Simulation summary

Q: What does HSE06 give for the Mg–Ta complex (Mg_Hf–Ta_Hf) in ferroelectric orthorhombic hafnia (charge 0, spin 1/2, about C1 symmetry, nucleus: O with 2 Hf at 1.99 to 2.08 Å and 1 Mg at 2.14 Å, 2.66 Å from the atom with the most spin) (remark: this charge is never the stable one; the electron may be partly the host's own)?
A: The smallest-magnitude principal value of the ¹⁷O hyperfine tensor is -0.08 MHz, the principal component of A(¹⁷O) with the second-largest magnitude is 0.12 MHz, the principal component of A(¹⁷O) with the largest absolute value is -19.3 MHz and the core contribution to the ¹⁷O Fermi contact term is 5.18 MHz.

Q: What does HSE06 give for Os on Si's site in α-quartz SiO2 in P3221 (charge -1, spin 3/2, about C2 symmetry, nucleus: O with 2 Si at 1.60 to 1.62 Å, 4.36 Å from the atom with the most spin, mean of 2 alike)?
A: The smallest-magnitude principal value of the ¹⁷O hyperfine tensor is -0.25 MHz, the principal component of A(¹⁷O) with the second-largest magnitude is -0.30 MHz, the principal component of A(¹⁷O) with the largest absolute value is -0.74 MHz and the core contribution to the ¹⁷O Fermi contact term is 0.03 MHz.

Task: estimate the HSE06 result for the Cl–Nb complex (Cl_O–Nb_Zr) in m-zirconium dioxide (charge +1, spin 1/2, on the O site with 3 Zr at a mean 2.09 Å, about C1 symmetry, nucleus: O with 2 Zr at 2.08 to 2.10 Å and 1 Nb at 2.11 Å, 2.11 Å from the atom with the most spin).
Answer: smallest-magnitude principal value of the ¹⁷O hyperfine tensor 5.66 MHz, principal component of A(¹⁷O) with the second-largest magnitude 6.88 MHz, principal component of A(¹⁷O) with the largest absolute value -9.62 MHz and core contribution to the ¹⁷O Fermi contact term 2.68 MHz

Task: estimate the HSE06 result for the Ga–vacancy complex (Ga_Mg–V_Mg) in magnesium oxide in Fm-3m (charge 0, spin 1/2, about Cs symmetry, nucleus: O with 5 Mg at 2.00 to 2.06 Å, 3.05 Å from the atom with the most spin, mean of 2 alike) (remark: HSE06, which gave the structure, may spread the hole too far).
Answer: smallest-magnitude principal value of the ¹⁷O hyperfine tensor 2.06 MHz, principal component of A(¹⁷O) with the second-largest magnitude 2.07 MHz, principal component of A(¹⁷O) with the largest absolute value -14.8 MHz and core contribution to the ¹⁷O Fermi contact term 4.55 MHz

Q: What does HSE06 give for the Ca–Ca complex (Ca_Al–Ca_Al) in alpha-aluminum oxide in R-3c (charge -1, spin 1/2, about C1 symmetry, nucleus: O with 4 Al at 1.85 to 1.97 Å, 4.96 Å from the atom with the most spin)?
A: The smallest-magnitude principal value of the ¹⁷O hyperfine tensor is 0.03 MHz, the principal component of A(¹⁷O) with the second-largest magnitude is 0.07 MHz, the principal component of A(¹⁷O) with the largest absolute value is -9.05 MHz and the core contribution to the ¹⁷O Fermi contact term is 2.34 MHz.

Task: estimate the HSE06 result for the Al–vacancy complex (Al_Si–V_O) in zircon-type ZrSiO4 (charge 0, spin 1/2, about Cs symmetry, nucleus: O with 1 Si at 1.63 Å and 2 Zr at 2.07 to 2.28 Å, 5.51 Å from the atom with the most spin).
Answer: smallest-magnitude principal value of the ¹⁷O hyperfine tensor -10.1 MHz, principal component of A(¹⁷O) with the second-largest magnitude -10.2 MHz, principal component of A(¹⁷O) with the largest absolute value -12.7 MHz and core contribution to the ¹⁷O Fermi contact term 0.32 MHz

Q: What does HSE06 give for C on O's site next to Zn on Ga's site in β-Ga2O3 in C2/m (charge 0, spin 1/2, on the Ga site with 4 O at a mean 1.84 Å and the O site with 3 Ga at a mean 1.87 Å, about C1 symmetry, nucleus: O with 1 Zn at 1.95 Å and 3 Ga at 1.97 to 2.02 Å, 2.92 Å from the atom with the most spin)?
A: The smallest-magnitude principal value of the ¹⁷O hyperfine tensor is -8.10 MHz, the principal component of A(¹⁷O) with the second-largest magnitude is -8.33 MHz, the principal component of A(¹⁷O) with the largest absolute value is -25.2 MHz and the core contribution to the ¹⁷O Fermi contact term is 4.50 MHz.

Task: estimate the HSE06 result for a W atom occupying a Hf lattice site (W_Hf) in HZO in Pc (polar orthorhombic phase, Hf and Zr in alternate (001) planes, charge -1, spin 3/2, about C1 symmetry, nucleus: O with 1 Zr at 2.11 Å, 1 Hf at 2.12 Å and 1 W at 2.13 Å, 2.13 Å from the atom with the most spin).
Answer: smallest-magnitude principal value of the ¹⁷O hyperfine tensor -0.83 MHz, principal component of A(¹⁷O) with the second-largest magnitude 1.27 MHz, principal component of A(¹⁷O) with the largest absolute value 4.67 MHz and core contribution to the ¹⁷O Fermi contact term 0.95 MHz

Q: What does HSE06 give for Al on Y's site next to N on O's site in cubic Y2O3 in Ia-3 (charge +2, spin 1/2, on the Y site with 6 O at a mean 2.28 Å, about C1 symmetry, nucleus: O with 1 Al at 1.81 Å and 3 Y at 2.30 to 2.45 Å, 2.73 Å from the atom with the most spin)?
A: The smallest-magnitude principal value of the ¹⁷O hyperfine tensor is -1.56 MHz, the principal component of A(¹⁷O) with the second-largest magnitude is -1.80 MHz, the principal component of A(¹⁷O) with the largest absolute value is -8.60 MHz and the core contribution to the ¹⁷O Fermi contact term is 1.67 MHz.

Task: estimate the HSE06 result for the Si–Sr complex (Si_La–Sr_La) in hexagonal lanthana (charge +1, spin 1/2, about C1 symmetry, nucleus: O with 5 La at 2.61 to 2.81 Å and 3 O at 2.80 to 2.98 Å, with the most spin) (remark: a lower, rearranged state exists).
Answer: smallest-magnitude principal value of the ¹⁷O hyperfine tensor 81.6 MHz, principal component of A(¹⁷O) with the second-largest magnitude 82.2 MHz, principal component of A(¹⁷O) with the largest absolute value -295 MHz and core contribution to the ¹⁷O Fermi contact term 108 MHz

Task: estimate the HSE06 result for a Zn atom occupying a Ge lattice site (Zn_Ge) in argutite (germania) (charge 0, spin 1, about Cs symmetry, nucleus: O with 2 Ge at 1.87 to 1.91 Å and 1 Zn at 1.97 Å, 3.07 Å from the atom with the most spin).
Answer: smallest-magnitude principal value of the ¹⁷O hyperfine tensor 5.52 MHz, principal component of A(¹⁷O) with the second-largest magnitude 6.07 MHz, principal component of A(¹⁷O) with the largest absolute value -79.0 MHz and core contribution to the ¹⁷O Fermi contact term 23.9 MHz

Q: What does HSE06 give for a Ni atom occupying a Sn lattice site (Ni_Sn) in rutile tin dioxide (charge -1, spin 3/2, about D2h symmetry, nucleus: O with 3 Sn at 2.06 to 2.07 Å, 4.65 Å from the atom with the most spin, mean of 2 alike) (remark: the ground state is unsure)?
A: The smallest-magnitude principal value of the ¹⁷O hyperfine tensor is -1.35 MHz, the principal component of A(¹⁷O) with the second-largest magnitude is -1.45 MHz, the principal component of A(¹⁷O) with the largest absolute value is -3.05 MHz and the core contribution to the ¹⁷O Fermi contact term is 0.35 MHz.

Task: estimate the HSE06 result for Hf on In's site next to interstitial O in bixbyite In2O3 in Ia-3 (charge 0, spin 1/2, on the In site with 6 O at a mean 2.19 Å, about C1 symmetry, nucleus: O with 1 Hf at 2.01 Å, 1 O at 2.09 Å and 1 In at 2.10 Å, part of the defect and with the most spin) (remark: this charge is never the stable one).
Answer: smallest-magnitude principal value of the ¹⁷O hyperfine tensor 44.3 MHz, principal component of A(¹⁷O) with the second-largest magnitude 44.8 MHz, principal component of A(¹⁷O) with the largest absolute value -233 MHz and core contribution to the ¹⁷O Fermi contact term 80.4 MHz